DFT results

Crystal & Symmetry & Case & Theory & Result & lab value \\
\hline
SeTeZn$_2$ & R3m, #160 & +1.5% biaxial strain in (0001), no Poisson relaxation & LDA & lowest optical phonon at the zone centre (negative if imaginary) 41.49 cm⁻¹ & - \\
HfO$_4$Sn & Cmmm, #65 & - & vdW-DF & lowest optical phonon at the zone centre (negative if imaginary) 111.6 cm⁻¹ & - \\
AsSb & R3m, #160 & +4.5% [11-20]/[0001] shear strain & LDA & lowest optical phonon at the zone centre (negative if imaginary) 111.9 cm⁻¹ & - \\
alpha-quartz SiO2 & P3221 & - & GGA-PBEsol & lowest optical phonon at the zone centre (negative if imaginary) 121.6 cm⁻¹; mean electronic relative permittivity 2.481 & electronic permittivity = 2.4 (α-quartz) \\
As$_2$BIn$_2$P & I-4m2, #119 & - & GGA-PBE & lowest optical phonon at the zone centre (negative if imaginary) 42.93 cm⁻¹ & - \\
AlTi$_3$ & P6$_3$/mmc, #194 & - & MEAM (force field) & lowest optical phonon at the zone centre (negative if imaginary) 129.8 cm⁻¹ & - \\
GeSi3 & R3m & +1.5% biaxial strain in the (0001) plane & GGA-PBE & lowest optical phonon at the zone centre (negative if imaginary) 94.63 cm⁻¹ & - \\
Hf2Zr2NbN5 & R3m & - & SevenNet-0 (machine-learned potential) & lowest optical phonon at the zone centre (negative if imaginary) 72.53 cm⁻¹ & - \\
GaInP$_2$ & P3m1, #156 & - & GGA-PBE & lowest optical phonon at the zone centre (negative if imaginary) 61.16 cm⁻¹ & - \\
Ba2GaVO6 & Pmm2 & - & PET-OMAD-S (machine-learned potential) & lowest optical phonon at the zone centre (negative if imaginary) -358.6 cm⁻¹ & - \\
Ni5Zn4Sn & P4/mmm & - & PET-OMat-S (machine-learned potential) & lowest optical phonon at the zone centre (negative if imaginary) 57.89 cm⁻¹ & - \\
phenacite-type Ge$_3$N$_4$ & - & -0.8% axial strain in the [0001] direction & GGA-PBE & lowest optical phonon at the zone centre (negative if imaginary) 105.4 cm⁻¹; mean electronic relative permittivity 5.226 & - \\
B19′ NiTi & - & -1.5% (010) biaxial strain & r²SCAN & lowest optical phonon at the zone centre (negative if imaginary) 159.2 cm⁻¹ & - \\
FeSi-type OsSi & - & - & GGA-PBEsol & lowest optical phonon at the zone centre (negative if imaginary) 119.1 cm⁻¹ & - \\
CoPt$_3$Si$_4$ & Pm, #6 & - & PET-OMat-S (machine-learned potential) & lowest optical phonon at the zone centre (negative if imaginary) 50.93 cm⁻¹ & - \\
CuLiS & P6$_3$/mmc, #194 & - & GGA-PBE & lowest optical phonon at the zone centre (negative if imaginary) 49.12 cm⁻¹ & - \\
Ge3Si & C2/m & +2% uniaxial strain along [001] & GFN1-xTB (tight binding) & lowest optical phonon at the zone centre (negative if imaginary) 54.33 cm⁻¹ & - \\
SSeZr & C2/m, #12 & +1.5% axial strain in the [010] direction & PET-OMat-S+D3(BJ) (machine-learned potential) & lowest optical phonon at the zone centre (negative if imaginary) 66.99 cm⁻¹ & - \\
AgAl$_2$Co & P4/mmm, #123 & - & GGA-PBEsol & lowest optical phonon at the zone centre (negative if imaginary) 90.59 cm⁻¹ & - \\
CaO$_6$Sn$_2$Sr & P4/mmm, #123 & - & MACE-MPA-0 (machine-learned potential) & lowest optical phonon at the zone centre (negative if imaginary) -127.7 cm⁻¹ & - \\
Te$_2$Zr & - & two-dimensional crystal, uniaxial ε = -0.5% along the shortest lattice translation & CHGNet 0.3.0 (machine-learned potential) & lowest optical phonon at the zone centre (negative if imaginary) 69.50 cm⁻¹ & - \\
wurtzite InN & - & +1.2% [0001]/[1-100] shear strain & GGA-PBEsol & lowest optical phonon at the zone centre (negative if imaginary) 83.59 cm⁻¹ & - \\
BaMgO$_6$Sn$_2$ & P4/mmm, #123 & - & MACE-MPA-0 (machine-learned potential) & lowest optical phonon at the zone centre (negative if imaginary) -221.8 cm⁻¹ & - \\
Cd2Ge2SSeTe2 & Pmm2 & - & PET-OMat-S (machine-learned potential) & lowest optical phonon at the zone centre (negative if imaginary) -177.3 cm⁻¹ & - \\